First-principles data

Calculations on NaNCO (R-3) with HISS+SOC yield a theoretical E_g (direct) of 6.963 eV.
With HSE06, we obtain for trigonal InSnSb (P3m1) a C13 of 26.96 GPa, a C33 of 54.66 GPa, a C44 of 27.51 GPa, a ν (Hill average) of 0.238, a polycrystalline longitudinal sound velocity of 3.181 km/s and a polycrystalline transverse sound velocity of 1.865 km/s.
Calculations on tetragonal Rb3TlCl4 (I4/mmm) (+1.5% (100) biaxial strain) with r²SCAN+SOC yield a volume per atom of 36.2 Å³/atom.
Calculations on tetragonal LaCuAl2Ga (I4mm) (+3% (001) biaxial strain) with PBEsol yield a lowest optical-branch frequency at the BZ center (negative for an imaginary mode) of 95.31 1/cm.
Calculations on rhombohedral GeSbS3 (R3m) with SCAN+rVV10 yield a mean density of states in a window of roughly ±0.2 eV centred on E_F of 0.562 states/eV per atom.
Calculations on SrZrTeO6 (P312) with OFR2 yield an average electron effective mass of 0.55 m₀.
Calculations on tetragonal AgCu5 (P4/mmm) (under uniaxial strain of -1.5% in the [110] direction) with HSE06 (remark: doubtful: the k-mesh, or the interpolation on it, may be too coarse) yield a strain energy of 0.977 meV per atom and a uniaxial stress σ (positive in tension) of -0.522 GPa.
With SevenNet-l3i5 (machine-learned potential), we obtain for InAl4N2P3 (R3m) (+3% biaxial strain in the (10-10) plane) a volume per atom of 18.0 Å³/atom.